Calculated properties

crystal; space group; system; theory; remark; result
clean (110) surface of molybdenum; -; "surface Mo atom (bonded to H and 10 Mo, and to C and Al of the adsorbate; 0.1 Å above the adsorbate-free surface's top heavy atom; one of 3 alike) beside intact adsorbed AlEt3, adsorbed at an areal density of 0.89/nm²"; r²SCAN+rVV10; at best metastable, as a reacted form is lower; "d_Mo-H 2.08 Å; shortest Mo–Mo bond length 2.71 Å; largest bonded Mo–Mo distance 3.18 Å; bond length between surface Mo and adsorbate C 2.57 Å; bond length between surface Mo and adsorbate Al 2.69 Å"
In-Zn-O in the amorphous phase (In:Zn at. ratio 1:3); -; Zn atom (bonded to 4 O at 2.01 to 2.18 Å), non-defective cell, melt-quench realization 3; r²SCAN with semicore states; "such values missed their lab check; a learned potential made the glass"; C_Q(⁶⁷Zn) 52.2 MHz
In-Zn-O in the amorphous phase (In:Zn at. ratio 5:1); -; O atom (bonded to 4 In at 2.15 to 2.34 Å), non-defective cell, melt-quench realization 2; r²SCAN; "such values missed their lab check; a learned potential made the glass"; "¹⁷O quadrupole coupling C_Q (eQV_zz/h) 3.28 MHz; electric-field-gradient (EFG) asymmetry η 0.35"
Cl-covered Si(100)-p(2×1) with all dimers doubly occupied (one Cl per dimer Si); -; "O atom (in C7H6O; bonded to C, and to Si of the surface) of reacted benzaldehyde (inserted into a surface Si-Si bond), adsorbed at an areal density of 0.85/nm²"; HSE06 ΔSCF on r²SCAN+rVV10 geometries; "not checked against measurements; other products may be lower"; core-level O 1s binding-energy shift (relative to O bonded to C in gaseous benzaldehyde) -0.11 eV
dissociation of SiH3OC(CH3)(CHC(CH3)(O))* into acac* and SiH3* on Si-terminated IrSi(011) (b < a < c setting); -; acac: acetylacetonate; harmonic transition-state theory on rev-vdW-DF2; "this method missed its lab check on barriers; a lower, chelated state may have been missed; the path may rise further; it probably has a faster way to split; only an estimate, as no saddle converged; further bonds break past the saddle"; "log10(kf/s⁻¹) at 200 °C 2.9; log10(kf/s⁻¹) at 300 °C 4.8; log10(kf/s⁻¹) at 400 °C 6.1"
gaseous MoMe⁻; -; quintet, anion of: methylmolybdenum; r²SCAN-D4//ωB97X-D3(BJ); -; electronic energy of the septet state with respect to the quintet state 0.16 eV
O-site N in amorphous Ga-Zn mixed oxide ([Ga]:[Zn] = 2:1); -; at an O position whose bonds measured 1.83 and 1.94 Å to Ga and 2.09 Å to Zn before the defect was introduced; HSE; "a learned potential made the glass; not checked against measurements, and a related check on crystals missed; one site in one model"; "reaction energy Er for occupying the vacant O site from ½N2 (charge state going from 0 to -1, electron chemical potential at the CBM, negative if downhill) -0.20 eV; reaction energy Er for occupying the vacant O site from ½N2 (charge state going from +2 to -1, electron chemical potential at the CBM, negative if downhill) -1.59 eV"
silver-doped ZrO2, monoclinic P21/c polymorph, 6.25% cation-site substitution, 4.69% of O sites vacant as compensation; -; zero pressure, one Zr30Ag2O61 SQS; LDA; not checked against measurements; "shortest lattice parameter of the pseudocubic cell 5.096 Å; second-longest pseudocubic lattice parameter 5.167 Å; largest pseudocubic lattice parameter 5.265 Å"
(100) surface of Si0.5Ge0.5 whose dimers each carry OH on silicon and H on germanium, on alternate sides of the row; -; etch step (*Ge)(*GeH)(*Si)Si(OH) + H2O(g) + H2O(g) → (*Ge)(*GeH)Si(OH)2 + *SiH + H2O(g) (H2O breaking the Si-Si back bond, with a second H2O as the proton's relay), reactant geometry at Si: r(Si–O) = 1.66, r(Si–Si) = 2.36, r(Si–Ge) = 2.40 and 2.47 Å, scissile bond 2.36 Å, A_cell = 1.22 nm²; HSE06-D3(BJ)//r²SCAN+rVV10; "its k-points omit Γ, so the gap may be too wide; one random arrangement of the alloy"; "calculated HOMO–LUMO gap of the thin slab before the step, including surface states 1.89 eV; highest occupied orbital energy of the initial slab on the absolute vacuum scale -4.99 eV; slab conduction band minimum (CBM) including surface states, relative to vacuum, before reaction -3.10 eV; calculated thin-slab band gap including surface states at the transition state 1.77 eV; calculated band gap Eg of the thin slab after reaction (surface states included, any gas-phase product removed) 2.07 eV; vacuum-aligned highest occupied level of the product slab, free of gaseous products -4.83 eV"
gas-phase reaction Ag(OEt) → AgH + MeCHO; -; -; CCSD(T)//PBE0-D3(BJ); not checked against measurements; heat of reaction at 298 K (ΔH, negative if exothermic) 23.2 kJ mol⁻¹
amorphous Al2O3 with 7.2 OH per nm²; -; "reaction Mo(CO)6 → Mo(CO)5* + CO at a full inhibitor layer of pivalic acid (bound by tBuCOOH + OH* → C5H9O2* + H2O; 3.6 per nm²), less one molecule per cell,, 1.11 nm² cell, gas at 10 Pa"; transition-state theory on r²SCAN+rVV10; "not checked against measurements; one patch of a glass that a learned potential made; the slab has a lower form; with estimated vibrations"; "log10(net TOF / s⁻¹) at 150 °C, without competing reactions -18.9; log10(net TOF / s⁻¹) at 250 °C, without competing reactions -15.3; log10(net TOF / s⁻¹) at 350 °C, without competing reactions -12.9"
dissociation of adsorbed AlCl4 into AlCl3* and Cl* on Al-terminated θ-CuAl2(001); -; -; harmonic transition-state theory on rev-vdW-DF2; this method missed its lab check on barriers; "log10(kf/s⁻¹) at 200 °C 10.7; log10(kf/s⁻¹) at 300 °C 11.1; log10(kf/s⁻¹) at 400 °C 11.3; log10 of the backward rate constant in site⁻¹ s⁻¹ at 300 °C and unit coverages 10.0"
WCl5 adsorbate on the (101) surface of α-cristobalite SiO2 bearing 2.4 Me3SiO– and 2.4 OH groups per nm²; -; coverage 0.61 × 10¹⁴ cm⁻², molecular state; r²SCAN+rVV10; "not checked against measurements; distant slab atoms move, so it may depend on the cell's size; one of several forms of this termination"; adsorption energy E_ads (negative = exothermic) -0.89 eV
gaseous Mg(OMe); -; name: methoxomagnesium; CCSD(T)//ωB97X-D3(BJ); not checked against measurements; "vertical ionization energy 7.41 eV; adiabatic ionisation energy 7.32 eV; vertical first electron affinity 1.13 eV; adiabatic electron affinity (AEA) 1.21 eV; vertical detachment energy of the anion 1.27 eV"
lone Pd atom on substrate-free pristine single-layer graphene; -; -; r²SCAN+rVV10; not checked against measurements; cross-layer diffusion barrier starting at the landing site 10.48 eV
gaseous triisopropylaluminium (Al(iPr)3); -; "C atom (bonded to 3 H and C; one of 6 alike), isolated molecular species"; PBEsol ΔSCF on r²SCAN+rVV10 geometries; its lab check passed, but lacked some of these elements; "binding energy Eb of the carbon 1s level with respect to the vacuum level on a scale anchored to one measured peak 290.21 eV; C 1s core-level shift with respect to C bound to 4 H atoms in gaseous CH4 -0.63 eV"
gas-phase reaction [Hf(NH2)4]2 → 2 Hf(NH2)4; -; -; a collision-limit estimate on PBE0-D3(BJ); not checked against measurements; "upper-bound log10 k(p→∞) at 200 °C, with k in s⁻¹ 4.6; upper-bound log10 k(p→∞) at 300 °C, with k in s⁻¹ 7.5; upper-bound log10 k(p→∞) at 400 °C, with k in s⁻¹ 9.5"
ordered Hf0.5Zr0.5O2; #4; F_{O}, ordered alloy, 2a site coordinated by 2 Zr, 1 Hf and 1 O at an average distance of 2.21 Å; r²SCAN; -; "nearest-neighbour distance dNN of F (neighbour: Zr), charge 0 2.20 Å; displacement of F from the lattice site in charge state 0 0.02 Å; nearest-neighbour distance dNN of F (neighbour: Zr), charge -1 2.16 Å; displacement of F from the lattice site in charge state -1 0.55 Å"
the aqueous cleavage of the Sn-O bond of Sn(OH)3-OSi(OH)3 (a cluster model of a silicate of Sn) by H3PO4; -; 3 further explicit waters, etchant at 1 mol/L, a path on which the metal first binds the new group; PBE0-D3(BJ)/SMD//B3LYP-D4; "this method missed its lab check; the vibrations don't confirm a saddle; includes the metal's uptake of water; the metal may hold too few waters; forms with a further bridge, which can be much lower, were left out"; Gibbs free energy of TS3 (Sn-O bond cleavage) relative to the separated reactants at 25 °C -17.0 kJ mol⁻¹
Ru(0001) with a quarter monolayer of atomic oxygen adsorbed at hcp hollows in a (2×2) arrangement; -; Cl atom (bonded to Si) of intact adsorbed SiCl2, adsorbed at an areal density of 0.99/nm²; RPBE ΔSCF on r²SCAN+rVV10 geometries; "not checked against measurements; a bond of the surface opens"; Cl 2p3/2 core-electron binding energy shift (ΔCEBE) relative to Cl bound to Si in an isolated SiCl2 molecule once the adsorbate-free substrate's work function is added -2.03 eV
fluorinated anatase TiO2(001), with 4.7 terminal F per nm²; -; etch step *TiF + *O + HF(g) + H2O(g) → *TiF-F + *O-H + H2O(g) (HF splitting its H-F bond over TiF and O, with H2O as the proton's relay), surface unit cell of 1.28 nm²; HSE06-D3(BJ)//r²SCAN+rVV10; "not checked against measurements; a barrierless path may exist; a higher saddle may lie on the way; the saddle covers only a later part of the step"; "activation energy from the initial state 0.06 eV; transition state energy with respect to the separated reactants -1.05 eV; overall barrier including desorption (largest rise from any state to a later one) 0.70 eV"
Ga adatom on porous free-standing graphene lacking one six-atom ring, the 6 dangling-bond edge atoms each capped by one H; -; at the first-order saddle point of the penetration path; r²SCAN+rVV10; -; "vertical distance from the sheet midplane 0.26 Å; Bader charge on the Ga atom 0.53 e; Hirshfeld-partitioned spin magnetization on Ga 0.18 Bohr magnetons; total magnetic moment 1 Bohr magnetons; shortest Ga-C distance 2.11 Å; structural deformation energy of the sheet 2.01 eV"
amorphous Si3N4 with 4.3 NH2 and 4.3 NH per nm²; -; "reaction [C6H5S]* + HfCl4 → Cl* + [C6H5S]HfCl3 at a full inhibitor layer of benzenethiol (bound by PhSH + NH2* → C6H5S* + NH3; 3.4 per nm²), 1.16 nm² cell, gas at 10 Pa"; transition-state theory on optB88-vdW//r²SCAN+rVV10; "not checked against measurements; its edge-sharing tetrahedra may be unusually reactive; one patch of a glass that a learned potential made; the slab has a lower form; with estimated vibrations"; log10 of the rate constant from the adsorbed state in s⁻¹ at 250 °C -8.6
reaction Ru(acac)2* → Ru(CH3C(O)CC(CH3)O)(acac)* + H* on Al-terminated RuAl(100); -; acac: acetylacetonate; harmonic transition-state theory on optB88-vdW//rev-vdW-DF2; "the same calculation in rev-vdW-DF2 missed its lab check on barriers; the barrier may be too low, as DFT didn't follow the whole path"; "log10(kf/s⁻¹) at 200 °C -7.0; log10(kf/s⁻¹) at 300 °C -3.4; log10(kf/s⁻¹) at 400 °C -0.9; log10 of the backward rate constant in site⁻¹ s⁻¹ at 300 °C and unit coverages -5.4"
CoCl2 (bulk); R-3m; etch reaction CoCl2(s) + pyridine(g) → CoCl2(py)(g) (py = pyridine); ωB97M-V//r²SCAN+rVV10; only r2SCAN+rVV10 has a lab check's verdict; overall reaction energy per removed atom 1.03 eV
Ir(111)/wz-GaN(0001)/Ir(111) heterostructure under short-circuit conditions; -; thickness 8 cation planes, fcc-Ir strained in plane to the ferroelectric, atomically sharp interfaces, monodomain, plane index increasing along P; r²SCAN+rVV10; not checked against measurements; "local cation–anion polar displacement normal to the interface at cation plane 7 0.64 Å; local cation–anion polar displacement normal to the interface at cation plane 8 0.70 Å"
pentatungsten trisilicide; #140; Si_W-V_W pair; r²SCAN; "this method missed its lab check on diffusion in compounds; a lower path may exist"; "migration barrier in the basal plane 4.03 eV; sum of defect formation energy and basal-plane migration barrier, stoichiometric crystal at 300 °C 6.69 eV; Em (⊥ c) from the lowest metastable minimum on the path 3.89 eV; migration energy along the c axis 3.28 eV; defect formation energy plus migration barrier along the c axis, stoichiometric crystal at 300 °C 5.95 eV; Em (∥ c) from the lowest metastable minimum on the path 3.15 eV"
CaCdPb; #189; geometry optimized at the r²SCAN level; HSE; -; "Sharvin conductance per unit area through the (0001) plane 0.0974 ×10¹⁵ S/m²; Sharvin conductance per unit area through the (10-10) plane 0.125 ×10¹⁵ S/m²; Sharvin conductance per unit area through the (11-20) plane 0.125 ×10¹⁵ S/m²; Sharvin conductance per unit area through the (10-11) plane 0.115 ×10¹⁵ S/m²"
amorphous InGaZnO4; -; "O atom (bonded to 1 In, 1 Ga and 1 Zn; 3.17 Å from the defect) at interstitial H (charge +1; as a hydroxyl; nearest metals Ga at 2.5 Å, Zn at 2.5 Å, Zn at 2.5 Å, Zn at 2.6 Å and Ga at 3.0 Å)"; r²SCAN; "such values missed their lab check; a learned potential made the glass"; "¹⁷O quadrupole coupling C_Q (eQV_zz/h) 3.94 MHz; electric-field-gradient (EFG) asymmetry η 0.73"
gas-phase electron-impact dissociative ionization e + CoH(CO)2 → Co(CO)2⁺ + H + 2e; -; -; ωB97M-V//ωB97X-D3(BJ); not checked against measurements; thermodynamic threshold (T = 0 K) 8.90 eV
In-Ga-O in the amorphous phase (In:Ga at. ratio 1:1); -; O atom (bonded to 1 In and 2 Ga at 1.83 to 2.05 Å), non-defective cell, melt-quench realization 4; r²SCAN; "such values missed their lab check; a learned potential made the glass"; "¹⁷O quadrupole coupling C_Q (eQV_zz/h) 5.86 MHz; electric-field-gradient (EFG) asymmetry η 0.15"
[Cu(C4H4O6)(H2O)2]⁻(aq); -; "roughly seesaw, singlet, ligand bound by 2 alcohol OH, protonated at coordinated alcohol O ×2; ligand, in any protonation state: L-tartrate"; ωB97M-V/SMD//B3LYP-D4 with no outer waters; -; "E_HOMO -8.481 eV; LUMO energy level (E_LUMO, potentially a diffuse state) 0.658 eV; Gibbs energy of solvation in a continuum solvent -326.7 kJ mol⁻¹; total dipole moment (COM origin) 15.29 D"